compound  space group  system  theory  remark  result
MnCl₂ (101̄4)  -  reaction MnBr* + Cl* → Mn vacancy + MnClBr(g) at a top Mn atom (originally bonded to 5 Cl), 1.58 nm² surface cell  RPBE//r²SCAN+rVV10  not checked against measurements  E_des(etch product) 1.02 eV
elemental ruthenium  P6₃/mmc, No. 194  pair of substitutional aluminum (replacing ruthenium) and interstitial oxygen atoms, pair at 1.72 Å in a cell of 96 lattice sites, no bridging host atoms, 3 Ru in the first shell of O  PBEsol on rescaled r²SCAN geometries  not checked against measurements  binding energy (positive for attraction) 1.206 eV
outward diffusion of H at the Si-terminated MnP-type RhSi(011) surface  -  axes b < a < c, the most weakly bound atom of an adsorbed layer of 10.1 H atoms/nm² (8 per cell), with the others left on the surface, from its most stable site 2.15 to 4.3 Å deep to that up to 2.15 Å deep  BEEF-vdW on rescaled rev-vdW-DF2 geometries  not checked against measurements  overall energy barrier without zero-point correction 0.31 eV
hydroxylated monoclinic HfO2(-111), with 2.3 terminal OH and 2.3 bridging OH per nm²  -  reaction O-H* + BBr3 → O-BBr2* + HBr (first ligand exchange), 1.31 nm² cell  HSE06-D3(BJ)//r²SCAN+rVV10  the saddle covers only a later part of the step  calculated energy gap of the thin slab including surface states at the reaction's saddle point 4.97 eV
HfZrO4  Pc  Cr on Hf's site, polar orthorhombic phase, Hf and Zr in alternate (001) planes, charge 0, spin 1, about C1 symmetry, nucleus: O with 1 Cr at 1.79 Å, 1 Hf at 2.32 Å and 1 Zr at 2.32 Å, 1.79 Å from the atom with the most spin  r²SCAN on HSE06 geometries  in a test radical the isotropic part was over 25% off the all-electron value  ¹⁷O isotropic hyperfine coupling constant 4.22 MHz; axial component of the ¹⁷O hyperfine tensor, (A∥ − A_iso)/2 -7.50 MHz
amorphous In-Zn-O with In:Zn = 1:5  -  O atom (of a hydroxyl; neighbours Zn at 1.97 Å (which has 5 O), Zn at 2.03 Å (5 O), Zn at 2.10 Å (5 O); H at 0.969 Å; 0.97 Å from the defect) at interstitial H (charge +1; as a hydroxyl; nearest metals Zn at 2.4 Å, Zn at 2.5 Å, Zn at 2.6 Å, Zn at 2.6 Å and Zn at 2.7 Å), convolved with a 1 eV broadening function, energies calibrated on the observed peak of ZnO  r²SCAN with a full core hole  such values missed their lab check; a learned potential made the glass; includes a lasting rearrangement of the glass  O K-edge onset energy (σ = 0.25 Mb) 533.43 eV; intensity-weighted mean energy of the O K-edge absorption (528–548 eV) 539.63 eV; energy of the 1st of 2 peaks in the oxygen K-edge X-ray absorption spectrum 536.4 eV; position of the 2nd of 2 oxygen K-edge absorption peaks 538.6 eV
beryllium  P6₃/mmc, No. 194  shear plane (0001), shear direction [21̄1̄0], remaining stresses zero  DFT-r2SCAN  -  stored elastic energy under 1.4% shear deformation 0.8 meV atom⁻¹; stored elastic energy under 3.5% shear deformation 5.3 meV atom⁻¹; stored elastic energy under 7% shear deformation 20.6 meV atom⁻¹; stored elastic energy under 10.5% shear deformation 44.9 meV atom⁻¹; stored elastic energy under 14% shear deformation 76.0 meV atom⁻¹; stored elastic energy under 15.8% shear deformation 93.2 meV atom⁻¹
amorphous In-Zn-O with In:Zn = 1:3  -  In atom (with a share of the trapped electrons; neighbours O at 2.14, 2.20, 2.21 and 2.38 Å; nearest metal Zn at 2.81 Å; 1.89 Å from the defect) at an O vacancy with one H 2.2 Å away (charge -1; as H on metal; the missing O was bonded to 1 In and 3 Zn; the metals nearest to the vacant site are Zn at 1.6 Å, In at 1.9 Å, Zn at 2.1 Å, Zn at 2.2 Å and Zn at 3.2 Å)  DFT-r2SCAN  such values missed their lab check, which had only other elements; a learned potential made the glass; the structure isn't a minimum in HSE06; it may ionize in a larger cell; metals trap two of the electrons, and in HSE06 such forms are almost never as stable as charge +1  ¹¹⁵In quadrupolar coupling constant C_Q -231 MHz; asymmetry ηQ of the quadrupole coupling tensor 0.03